{"compound": "CoF2", "space_group": "P42/mnm", "system": "Cu substituting for Co, under -1.6% of biaxial strain in the (001) plane, 1 in 8", "method": "r2SCAN meta-GGA", "total magnetization of the cell [Bohr magnetons]": 22, "maximum local spin moment [Bohr magnetons]": 2.654}
{"compound": "Bi2InSbTe6", "system": "Ti_Bi center (site 2 of 2) in a sheet, 1 in 4", "method": "DFT (PBEsol)", "remark": "doubtful", "total magnetization of the cell [Bohr magnetons]": 0.333, "maximum local spin moment [Bohr magnetons]": 0.152}
{"compound": "layered Li2MnO3", "space_group": "C2/m", "system": "neutral Va_Li center (site 2 of 3), 36-atom cell", "method": "r2SCAN meta-GGA", "remark": "doubtful", "total magnetization of the cell [Bohr magnetons]": 0.009, "maximum local spin moment [Bohr magnetons]": 2.422}
{"compound": "cubic BaSr3F8", "space_group": "Pm-3m", "system": "neutral H_i center, 24-atom cell", "method": "r2SCAN meta-GGA", "total magnetization of the cell [Bohr magnetons]": 1, "maximum local spin moment [Bohr magnetons]": 0.375}
{"compound": "ScCu2InO4", "space_group": "P-3m1", "system": "Zn substituting for Cu, 12.5% Zn", "method": "revPBE", "remark": "doubtful", "total magnetization of the cell [Bohr magnetons]": 0.000, "maximum local spin moment [Bohr magnetons]": 0.000}
{"compound": "WSeTe", "system": "neutral W_Te center in a sheet, 36-atom cell", "method": "DFT (PBE)", "total magnetization of the cell [Bohr magnetons]": 1.96, "maximum local spin moment [Bohr magnetons]": 0.860}
{"compound": "CoSb3", "space_group": "Im-3", "system": "neutral Sb vacancy, 32-atom cell", "method": "r2SCAN meta-GGA", "remark": "doubtful: the moment doesn't fit the electron count, so bands are partly filled on this k-mesh", "total magnetization of the cell [Bohr magnetons]": 1.5, "maximum local spin moment [Bohr magnetons]": 0.782}
{"compound": "orthorhombic Hf3SnO8", "space_group": "Immm", "system": "Al_Hf center (site 1 of 2), 1 in 6", "method": "DFT-LDA", "remark": "doubtful: the moment doesn't fit the electron count, so bands are partly filled on this k-mesh", "total magnetization of the cell [Bohr magnetons]": 0.626, "maximum local spin moment [Bohr magnetons]": 0.073}
{"compound": "tetragonal Sr2ZnN2", "space_group": "I4/mmm", "system": "Ag_Zn center, 1 in 5", "method": "DFT (PBE)", "remark": "doubtful", "total magnetization of the cell [Bohr magnetons]": 0.265, "maximum local spin moment [Bohr magnetons]": 0.094}
{"compound": "trigonal Ga2AlP2As", "space_group": "P3m1", "system": "Si_As center, 1 in 4", "method": "r2SCAN meta-GGA", "remark": "doubtful: the moment doesn't fit the electron count, so bands are partly filled on this k-mesh", "total magnetization of the cell [Bohr magnetons]": 0.556, "maximum local spin moment [Bohr magnetons]": 0.086}
{"compound": "hexagonal LuH3O3", "space_group": "P63", "system": "Ti_Lu center, 1 in 4", "method": "DFT (PBEsol)", "total magnetization of the cell [Bohr magnetons]": 0.999, "maximum local spin moment [Bohr magnetons]": 0.873}
{"compound": "orthorhombic BC2N", "space_group": "P2221", "system": "neutral Va_N center, under -0.8% of biaxial strain in the (010) plane, 64-atom cell", "method": "r2SCAN meta-GGA", "total magnetization of the cell [Bohr magnetons]": 1, "maximum local spin moment [Bohr magnetons]": 0.230}
{"compound": "monoclinic SnGe2O6", "space_group": "C2", "system": "Bi_Sn center, 1 in 4", "method": "r2SCAN meta-GGA", "total magnetization of the cell [Bohr magnetons]": 1, "maximum local spin moment [Bohr magnetons]": 0.195}
{"compound": "4H-SiC", "space_group": "P63mc", "system": "neutral C_i center, 72-atom cell", "method": "DFT (PBEsol)", "remark": "doubtful: the moment doesn't fit the electron count, so bands are partly filled on this k-mesh", "total magnetization of the cell [Bohr magnetons]": 0.667, "maximum local spin moment [Bohr magnetons]": 0.110}
{"compound": "hexagonal MoTe2", "system": "neutral Mo_Te center, under +1% of biaxial strain in the (0001) plane, 24-atom cell", "method": "HSEsol", "remark": "doubtful", "total magnetization of the cell [Bohr magnetons]": 0.500, "maximum local spin moment [Bohr magnetons]": 0.580}
{"compound": "monoclinic LiAlW2O8", "space_group": "P2", "system": "neutral Al_i center, 24-atom cell", "method": "DFT (PBE)", "total magnetization of the cell [Bohr magnetons]": 0.999, "maximum local spin moment [Bohr magnetons]": 0.215}
{"compound": "rock-salt RbH", "space_group": "Fm-3m", "system": "neutral H vacancy, 32-atom cell", "method": "DFT (PBEsol)", "total magnetization of the cell [Bohr magnetons]": 1, "maximum local spin moment [Bohr magnetons]": 0.015}
{"compound": "In4Sb3As", "space_group": "P-43m", "system": "neutral In vacancy, 32-atom cell", "method": "DFT (PBEsol)", "remark": "doubtful: the moment doesn't fit the electron count, so bands are partly filled on this k-mesh", "total magnetization of the cell [Bohr magnetons]": 0.877, "maximum local spin moment [Bohr magnetons]": 0.055}
{"compound": "3C-GeC", "system": "As_C center, 1 in 16", "method": "PBE+D3", "remark": "doubtful", "total magnetization of the cell [Bohr magnetons]": 0.340, "maximum local spin moment [Bohr magnetons]": 0.007}
{"compound": "hexagonal TlGaSSe", "space_group": "P-6m2", "system": "As_S center, 1 in 8", "method": "DFT-LDA", "remark": "doubtful", "total magnetization of the cell [Bohr magnetons]": 0.215, "maximum local spin moment [Bohr magnetons]": 0.035}
{"compound": "Li3As", "space_group": "Fm-3m", "system": "neutral Li vacancy (next to 8 Li), 64-atom cell", "method": "HSEsol", "remark": "doubtful", "total magnetization of the cell [Bohr magnetons]": 1}
{"compound": "rhombohedral NaCrSe2", "space_group": "R-3m", "system": "neutral Va_Cr center, 28-atom cell", "method": "DFT-LDA", "total magnetization of the cell [Bohr magnetons]": 15.03, "maximum local spin moment [Bohr magnetons]": 3.086}
{"compound": "trigonal InGa2As3", "space_group": "P3m1", "system": "neutral Va_As center (next to 1 Ga and 3 In), 24-atom cell", "method": "DFT (PBE)", "remark": "doubtful: the moment doesn't fit the electron count, so bands are partly filled on this k-mesh", "total magnetization of the cell [Bohr magnetons]": 0.666, "maximum local spin moment [Bohr magnetons]": 0.042}
{"compound": "triclinic YScAlN3", "space_group": "P1", "system": "neutral Va_Y center (site 2 of 2), 24-atom cell", "method": "revTPSS", "remark": "doubtful", "total magnetization of the cell [Bohr magnetons]": 0.091, "maximum local spin moment [Bohr magnetons]": 0.369}
{"compound": "SiGe", "space_group": "P3m1", "system": "neutral Ge vacancy (site 1 of 3), under +1.5% of biaxial strain in the (0001) plane ({111} on the underlying cubic axes), 24-atom cell", "method": "HSE06 hybrid DFT", "remark": "doubtful", "total magnetization of the cell [Bohr magnetons]": 0.500, "maximum local spin moment [Bohr magnetons]": 0.088}
{"compound": "orthorhombic GeSiO4", "space_group": "Pmmm", "system": "Fe_Ge center (site 1 of 2), 16.7% Fe", "method": "RPBE", "total magnetization of the cell [Bohr magnetons]": 2, "maximum local spin moment [Bohr magnetons]": 1.599}
{"compound": "cubic AlF3", "system": "neutral Va_F center, 32-atom cell", "method": "r2SCAN meta-GGA", "remark": "doubtful", "total magnetization of the cell [Bohr magnetons]": 1}
{"compound": "monoclinic Ge2Si3O10", "space_group": "C2", "system": "Al_Ge center, 1 in 4", "method": "DFT-LDA", "remark": "doubtful", "total magnetization of the cell [Bohr magnetons]": 0.000, "maximum local spin moment [Bohr magnetons]": 0.000}
{"compound": "rhombohedral In2ScGaO6", "space_group": "R3", "system": "Hg_In center (site 2 of 2), 1 in 8", "method": "DFT (PBE)", "total magnetization of the cell [Bohr magnetons]": 1, "maximum local spin moment [Bohr magnetons]": 0.138}
{"compound": "orthorhombic PbFCl", "space_group": "Pmmn", "system": "neutral F_i center, under -2% of biaxial strain in the (100) plane, 24-atom cell", "method": "DFT (PBEsol)", "total magnetization of the cell [Bohr magnetons]": 1, "maximum local spin moment [Bohr magnetons]": 0.316}
{"compound": "triclinic Li2CuMoWO8", "space_group": "P1", "system": "neutral Va_Li center (site 2 of 2), 26-atom cell", "method": "r2SCAN meta-GGA", "total magnetization of the cell [Bohr magnetons]": 3, "maximum local spin moment [Bohr magnetons]": 0.925}
{"compound": "trigonal ScAlN2", "space_group": "P3m1", "system": "neutral Va_N center (next to 1 Al and 3 Sc), 36-atom cell", "method": "DFT (PBEsol)", "remark": "doubtful", "total magnetization of the cell [Bohr magnetons]": 0.999}